Calculated properties

Calculations on wurtzite ZnS (P63mc) with r2SCAN+rVV10 yield a lattice contribution to the thermal conductivity along a at room temperature (Boltzmann transport, r2SCAN functional) of 37.46 W/m·K, a component of the lattice thermal conductivity tensor along b at room temperature (DFT-r2SCAN, BTE) of 37.46 W/m·K, a κ<sub>L</sub> along c at room temperature (r2SCAN-BTE) of 38.30 W/m·K, a phonon mean free path at 50% cumulative lattice thermal conductivity at room temperature (BTE, r2SCAN) of 352.7 nm, a direction-averaged phonon thermal conductivity of the isotopically pure crystal at room temperature from the Boltzmann transport equation with r2SCAN of 41.97 W/m·K and a four-phonon scattering fraction for heat-carrying modes at room temperature from the Boltzmann transport equation with r2SCAN of 23.8 %. Experiment gives ZnS (cubic, F-43m) a thermal conductivity of 0.27 W/(cm K), or 27 W/(m K) (300 K). Experiment gives ZnS (wurtzite, P63mc) a thermal conductivity of 27 W/(m K) (in the basal plane).
Calculations on the (40-1) facet of P<sub>2</sub>TeSe<sub>2</sub> (No. 12) with r2SCAN+rVV10 yield a surface formation energy of 0.3 J/m^2.
With r²SCAN, we obtain for TbHBr<sub>2</sub> (No. 194) an enthalpy of formation of -1.8 eV atom⁻¹.
With r²SCAN, we obtain for Ti<sub>4</sub>CoBi<sub>2</sub> (No. 140) a K<sub>0</sub> of 87 GPa.